DFT results

Task: estimate the r2SCAN result for a neutral germanium antisite on the carbon site in ordered SnSi1.5Ge1.5C [C2, #5] (30-atom cell).
Answer: theoretical widest gap near the Fermi level 0.258 eV and theoretical gap between filled and empty levels 0.258 eV

Q: What does HISS give for a neutral vacancy on the phosphorus sublattice (site 3 of 4) in ordered AlP0.8Sb0.2 [Cm, #8] (50-atom cell)?
A: The theoretical widest gap near the Fermi level is 0.848 eV, the theoretical gap between filled and empty levels is 0.848 eV, the net spin moment of the cell is 1 μB and the largest spin moment on one atom is 0.127 μB.

Task: estimate the PBE0 result for Mg3Hg2ZnTe6 [P3m1, #156].
Answer: theoretical widest gap near the Fermi level 1.683 eV and theoretical gap between filled and empty levels 1.683 eV

Q: What does LDA give for I substituting for Cl in CdBiS2Cl [C2/m] (1 in 6)?
A: The theoretical widest gap near the Fermi level is 1.595 eV and the theoretical gap between filled and empty levels is 1.595 eV.

Q: What does DD-RSH-CAM give for Al2S3 [C2/m, #12]?
A: The theoretical widest gap near the Fermi level is 3.128 eV and the theoretical gap between filled and empty levels is 3.128 eV.
Measurements on Al2S3 (wurtzite) find a band gap of 4.1 eV (298 K).

Q: What does HISS+SOC give for a substitutional tin impurity at the lead site (next to 3 S and 3 Se) in ordered PbS0.4Se0.4Te0.2 [Cm, #8] (1 in 15) (remark: doubtful: the cells may differ in a second way, such as a distortion that only some of them made, so their differences needn't come from the stated change)?
A: The theoretical widest gap near the Fermi level is 0.713 eV and the theoretical gap between filled and empty levels is 0.713 eV.

Task: estimate the HSE06+D3(BJ) result for a neutral vacancy on the selenium sublattice (site 1 of 4) in ordered In0.25Ga0.75Se [Pmm2, #25] (32-atom cell).
Answer: theoretical widest gap near the Fermi level 1.034 eV and theoretical gap between filled and empty levels 1.034 eV

Q: What does HSEsol give for a substitutional tellurium impurity at the chlorine site in FrCdCl3 [P63/mmc, #194] (1 in 18)?
A: The theoretical widest gap near the Fermi level is 2.215 eV, the theoretical gap between filled and empty levels is 1.423 eV, the net spin moment of the cell is 1 μB and the largest spin moment on one atom is 0.601 μB.

Task: estimate the HSE06 result for a substitutional scandium impurity at the strontium site in SrO2 [Cmcm, #63] (1 in 16) (remark: doubtful).
Answer: theoretical widest gap near the Fermi level 2.518 eV

Q: What does HSE12 give for a substitutional bismuth impurity at the arsenic site in BaHfAs2O8 [P-3, #147] (25% Bi)?
A: The theoretical widest gap near the Fermi level is 4.194 eV and the theoretical gap between filled and empty levels is 4.194 eV.

Q: What does rev-vdW-DF2 give for a substitutional germanium impurity at the antimony site in SbAt3 [R-3, #148] (12.5% Ge)?
A: The theoretical widest gap near the Fermi level is 1.514 eV and the theoretical gap between filled and empty levels is 0.000 eV.

Q: What does HSE06 give for a substitutional tellurium impurity at the sulfur site (site 1 of 4) in Li2CoGeS4 [Pc, #7] (1 in 16)?
A: The theoretical widest gap near the Fermi level is 2.599 eV, the theoretical gap between filled and empty levels is 2.599 eV, the net spin moment of the cell is 12 μB and the largest spin moment on one atom is 2.594 μB.

Q: What does HSE06 give for FrNbOBr4 [C2, #5]?
A: The theoretical widest gap near the Fermi level is 2.872 eV and the theoretical gap between filled and empty levels is 2.872 eV.

Q: What does PBEsol give for a substitutional tin impurity at the gallium site in CrGaF4 [C2/c, #15] (1 in 6)?
A: The theoretical widest gap near the Fermi level is 0.614 eV and the theoretical gap between filled and empty levels is 0.000 eV.

Task: estimate the HSE06 result for BaTi2AlO6 [Cm, #8].
Answer: theoretical widest gap near the Fermi level 1.898 eV, theoretical gap between filled and empty levels 1.718 eV and largest spin moment on one atom 0.750 μB

Task: estimate the HSE06 result for Ba3SSe2 [P-3m1, #164].
Answer: theoretical widest gap near the Fermi level 2.915 eV and theoretical gap between filled and empty levels 2.915 eV

Q: What does HSE06 give for a substitutional tellurium impurity at the germanium site in ZnGeO3 ilmenite (1 in 8)?
A: The theoretical widest gap near the Fermi level is 2.481 eV and the theoretical gap between filled and empty levels is 2.481 eV.

Task: estimate the DD-PBE0 result for CaH2PbO2Br2 [Cm, #8].
Answer: theoretical widest gap near the Fermi level 4.936 eV and theoretical gap between filled and empty levels 4.936 eV

Task: estimate the HSE06 result for a neutral vacancy on the nitrogen sublattice in K2NaAg3C6N6 [P-31m, #162] (36-atom cell).
Answer: theoretical widest gap near the Fermi level 2.451 eV, theoretical gap between filled and empty levels 2.451 eV and net spin moment of the cell 3 μB

Q: What does PBEsol give for a neutral bromine antisite on the chlorine site in ordered CsCl0.75Br0.25 [Pm-3m, #221] (32-atom cell)?
A: The theoretical widest gap near the Fermi level is 4.602 eV and the theoretical gap between filled and empty levels is 4.602 eV.

Q: What does PBEsol give for InGa3Al2P6 [C222, #21]?
A: The theoretical widest gap near the Fermi level is 1.464 eV and the theoretical gap between filled and empty levels is 1.464 eV.

Q: What does HSE06 give for a substitutional cadmium impurity at the copper site in CuCrO2 [Cmcm, #63] (1 in 8)?
A: The theoretical widest gap near the Fermi level is 1.498 eV and the theoretical gap between filled and empty levels is 0.000 eV.
Experiment gives undoped CuCrO2 (R-3m) a band gap of 3.2 eV.

Q: What does HSE06 give for Cd substituting for In (next to 4 P) in In2Ga2P3As [Cm] (1 in 8)?
A: The theoretical widest gap near the Fermi level is 1.140 eV and the theoretical gap between filled and empty levels is 0.000 eV.

Q: What does HSE06 give for a substitutional bismuth impurity at the magnesium site in calcium titanate-type MgAl2O4 (1 in 10)?
A: The theoretical widest gap near the Fermi level is 5.237 eV and the theoretical gap between filled and empty levels is 0.000 eV.